| Compound | Symmetry | Method | Result |
|---|---|---|---|
| Cd3In3As2PSe3 | Pmm2 | DFT (r2SCAN) | ΔE_f -0.56 eV/atom |
| V3FePt2 | P4/mmm | DFT (r2SCAN) | maximum local magnetic moment 1.84 μB; net magnetization 0.00 T; magnitude of the spin polarisation P at the Fermi energy 0.00 %; energy gain of the FM state over the most stable alternative spin configuration -41 meV per magnetic atom |
| W2MoGaSi5 | C2 | DFT (r2SCAN) | bulk modulus B_0 222 GPa |
| Be2BPN4 | P2_1/c | DFT (r2SCAN) | cell volume per atom 7.5 Å³ per atom |